Simulation summary

Crystal; Symmetry; Case; Theory; Remark; Result
monoclinic zirconia; P21/c; C atom occupying an O lattice site adjacent to a Ca atom occupying a Zr lattice site, charge -1, spin 1/2, on the O site with 3 Zr at a mean 2.09 Å, about C1 symmetry, nucleus: Zr with 6 O at 2.05 to 2.31 Å and 1 C at 2.25 Å, 2.25 Å from the atom with the most spin; HSE06; -; "Voronoi atomic spin population ρ 0.018 electrons; local s-channel spin population (PAW-sphere projection) -0.001 electrons; integrated d spin density inside the atomic PAW sphere 0.008 electrons; f-projected spin magnetization within the atom's PAW sphere 0.001 electrons"
cubic yttrium oxide; -; Ca atom occupying an Y lattice site adjacent to a F atom occupying an O lattice site, charge -1, spin 1/2, on the Y site with 6 O at a mean 2.28 Å, about C1 symmetry, nucleus: O with 4 Y at 2.21 to 2.30 Å, 4.55 Å from the atom with the most spin; r²SCAN on HSE06 geometries; -; Voronoi atomic spin population ρ 0.066 electrons
HZO; Pc; Sc atom occupying a Hf lattice site adjacent to an Y atom occupying a Zr lattice site, polar orthorhombic phase, Hf and Zr in alternate (001) planes, charge -1, spin 1/2, about C1 symmetry, nucleus: Hf with 7 O at 2.03 to 2.26 Å, 4.55 Å from the atom with the most spin; PBEsol on HSE06 geometries; this charge is never the stable one; Voronoi atomic spin population ρ 0.001 electrons
HfSiO4; I41/amd; La on Hf's site next to a vacancy of O, charge 0, spin 1/2, about Cs symmetry, nucleus: Hf with 8 O at 2.09 to 2.27 Å, 3.62 Å from the atom with the most spin; HSE06; this charge is never the stable one; "Voronoi atomic spin population ρ 0.009 electrons; local s-channel spin population (PAW-sphere projection) 0.001 electrons; site-projected net spin of p character (PAW sphere) 0.001 electrons; integrated d spin density inside the atomic PAW sphere 0.007 electrons"
HfO2; Pca21; Sr on Hf's site, charge -1, spin 1/2, about C1 symmetry, nucleus: Hf with 7 O at 2.02 to 2.24 Å, 2.08 Å from the atom with the most spin; HSE06; "this charge is never the stable one; the electron may be partly the host's own"; "Voronoi atomic spin population ρ -0.013 electrons; local s-channel spin population (PAW-sphere projection) -0.001 electrons; site-projected net spin of p character (PAW sphere) -0.001 electrons; integrated d spin density inside the atomic PAW sphere -0.013 electrons"
α-Al2O3; R-3c; Y on Al's site next to a vacancy of O, charge +1, spin 1/2, about C1 symmetry, nucleus: Y with 9 O at 2.07 to 3.04 Å, part of the defect, 3.06 Å from the atom with the most spin; DD-PBE0 on HSE06 geometries; -; Voronoi atomic spin population ρ 0.237 electrons
4H-silicon carbide; -; Pd atom occupying a Si lattice site, 4H polytype, charge 0, spin 1, on the hexagonal site of Si, about Cs symmetry, nucleus: C with 4 Si at 1.88 to 1.89 Å, 4.76 Å from the atom with the most spin, mean of 3 alike; r²SCAN on HSE06 geometries; the ground state is unsure; Voronoi atomic spin population ρ 0.028 electrons
wurtzite AlN; P63mc; Ti on Al's site next to interstitial H, charge -2, spin 1, about Cs symmetry, nucleus: Ti with 1 H at 1.76 Å and 4 N at 2.11 to 2.19 Å, part of the defect and with the most spin; r²SCAN on HSE06 geometries; -; Voronoi atomic spin population ρ 1.460 electrons
gallium nitride; -; F atom occupying a N lattice site adjacent to an In atom occupying a Ga lattice site, charge +1, spin 1/2, about Cs symmetry, nucleus: F with 3 Ga at 2.06 to 2.10 Å, part of the defect, 2.56 Å from the atom with the most spin; r²SCAN on HSE06 geometries; this charge is never the stable one; Voronoi atomic spin population ρ 0.134 electrons
gallium arsenide; -; Hf atom occupying a Ga lattice site, charge 0, spin 1/2, about D2 symmetry, nucleus: Ga with 4 As at 2.45 to 2.46 Å, 4.04 Å from the atom with the most spin, mean of 4 alike; r²SCAN on HSE06 geometries; another electronic state than HSE06's; Voronoi atomic spin population ρ 0.004 electrons
A-type lanthanum oxide; -; Sn atom occupying a La lattice site, charge -2, spin 1/2, about C1 symmetry, nucleus: Sn with 3 O at 2.27 to 2.31 Å, part of the defect and with the most spin; PBEsol on HSE06 geometries; this charge is never the stable one; Voronoi atomic spin population ρ 0.353 electrons
rutile germanium dioxide; P42/mnm; Ru atom occupying a Ge lattice site, charge +1, spin 3/2, about D2h symmetry, nucleus: Ru with 6 O at 1.91 to 1.94 Å, part of the defect and with the most spin; HSE06; -; "Voronoi atomic spin population ρ 2.100 electrons; local s-channel spin population (PAW-sphere projection) 0.010 electrons; site-projected net spin of p character (PAW sphere) 0.007 electrons; integrated d spin density inside the atomic PAW sphere 2.075 electrons"